Calculated properties

| crystal | case | functional | remark | result |
|---|---|---|---|---|
| CHC(O)CCHCO* → CHC(O)CCHC* + O* on Ir(100) | - | optB88-vdW//rev-vdW-DF2 | the same calculation in rev-vdW-DF2 missed its lab check | energy barrier for the surface reaction from the adsorbed initial state 1.09 eV |
| CHCCHCHCHC(ads) → CHCHCHC(ads) + CHC(ads) on NiSi(010) (Ni–Si termination, axis order b < a < c) | - | RPBE//rev-vdW-DF2 | the surface itself rearranges; a much lower path may exist | energy barrier for the surface reaction from the adsorbed initial state 1.89 eV |
| dissociation of adsorbed Al(CH₃)F into adsorbed AlF and CH₃ on the Al-terminated (110) surface of D0₂₃ ZrAl₃ | - | RPBE//rev-vdW-DF2 | - | energy barrier for the surface reaction from the adsorbed initial state 0.52 eV |
| reaction CH3* → CH2* + H* on Al-terminated Al3Ta(110) precovered with 8.6 CH3 per nm² | 1.4 nm² cell | RPBE//rev-vdW-DF2 | the layer has a lower arrangement that the search missed; the layer rearranges into a higher form than its reference, and a lower one may exist; a lower path, on which other bonds change too, may exist; the barrier may be too low, as DFT didn't follow the whole path | energy barrier for the surface reaction from the adsorbed initial state 0.90 eV; transition-state energy relative to that on the clean surface, both referenced to the gas phase 0.91 eV |
| the reaction RuH2(PF3)4* → RuH2(PF3)3* + PF3* on Ru(0001) precovered with 7.5 O per nm² | 1.59 nm² cell | rev-vdW-DF2 | this method missed its lab check on clean surfaces' barriers; an adsorbed state may be short-lived; it may split as it lands; an earlier saddle may be higher; further bonds break past the saddle | energy barrier for the surface reaction from the adsorbed initial state 0.23 eV |
| reaction Ru(Me-amd)2* → Ru(CH3NC(CH3)NCH2)(Me-amd)* + H* on Al/Ru-terminated RuAl(110) | Me-amd: N,N'-dimethylacetamidinate | optB88-vdW//rev-vdW-DF2 | the same calculation in rev-vdW-DF2 missed its lab check | energy barrier for the surface reaction from the adsorbed initial state 0.70 eV |
| reaction Hf(CH3O)(MeCp)2* → Hf(MeCp)2* + CH3O* on Hf/N-terminated HfN(100) | - | rev-vdW-DF2 | this method missed its lab check | energy barrier for the surface reaction from the adsorbed initial state 1.06 eV |
| the reaction SiOCH(CH3)2* → CH3CH(CH3)O* + Si* on Si/Ti-terminated Ti5Si3(0001) | - | RPBE//rev-vdW-DF2 | the program warned about an electronic state | energy barrier for the surface reaction from the adsorbed initial state 0.25 eV |
| the reaction WO(C2H5)F3* → WO(C2H4)F3* + H* on W(110) | - | optB88-vdW//rev-vdW-DF2 | the same calculation in rev-vdW-DF2 missed its lab check | energy barrier for the surface reaction from the adsorbed initial state 0.85 eV |
| reaction Ni(EtCp)2* → Ni(cyclo[C(CHCH3)CHCHCHCH])(EtCp)* + H* on Al/Ni-terminated NiAl(110) precovered with 2.4 (EtCp) per nm² | 1.64 nm² cell | r2SCAN+rVV10//rev-vdW-DF2 | the same calculation in rev-vdW-DF2 missed its lab check on clean surfaces' barriers; the barrier may be too high, as the path starts above the reactants' lowest state; the layer rearranges into a higher form than its reference, and a lower one may exist; the search may have missed a lower arrangement of the layer | energy barrier for the surface reaction from the adsorbed initial state 1.58 eV; TS energy vs. gas-phase reactant 0.62 eV; transition-state energy relative to that on the clean surface, both referenced to the gas phase 0.53 eV |
| elementary step HCOOH* → CHOH* + O* on CO-covered Mo(110) with 10.7 preadsorbed CO per nm² | 1.12 nm² cell | r2SCAN+rVV10//rev-vdW-DF2 | the same calculation in rev-vdW-DF2 missed its lab check on clean surfaces' barriers | energy barrier for the surface reaction from the adsorbed initial state 0.76 eV; reverse activation energy relative to the separately adsorbed products 1.46 eV; transition-state energy relative to that on the clean surface, both referenced to the gas phase 1.30 eV |
| dissociation of adsorbed SiHOC(CH₃)(CHC(CH₃)(O)) into adsorbed acetylacetonate (acac) and adsorbed SiH on the Co/Si-terminated (110) surface of CoSi₂ | acac: acetylacetonate | optB88-vdW//rev-vdW-DF2 | the same calculation in rev-vdW-DF2 missed its lab check; the surface itself rearranges; only an estimate, as no saddle converged | energy barrier for the surface reaction from the adsorbed initial state 0.31 eV |
| CCHCCCHCHCC* dissociation into CCCHCHCC* and CHC* on Rh(100) | - | RPBE//rev-vdW-DF2 | the barrier may be too low, as DFT didn't follow the whole path | energy barrier for the surface reaction from the adsorbed initial state 1.05 eV |
| the reaction Ta(NH3)Cp2* → Ta(NH2)Cp2* + H* on N-terminated ε-TaN(10-11) | - | rev-vdW-DF2 | this method missed its lab check | energy barrier for the surface reaction from the adsorbed initial state 0.79 eV |
| the reaction H2* → 2 H* on Al-terminated θ-CuAl2(001) precovered with 4.8 N(CH3)2 per nm² | 1.46 nm² cell | rev-vdW-DF2 | this method missed its lab check on clean surfaces' barriers; the surface itself rearranges; the search may have missed a lower arrangement of the layer | energy barrier for the surface reaction from the adsorbed initial state 0.90 eV; reverse activation energy relative to the separately adsorbed products 0.87 eV; TS energy vs. gas-phase reactant 0.84 eV; transition-state energy relative to that on the clean surface, both referenced to the gas phase 0.26 eV |
| CCHCHO* → CCHCO* + H* on Pt(111) | - | rev-vdW-DF2 | this method missed its lab check | energy barrier for the surface reaction from the adsorbed initial state 0.56 eV |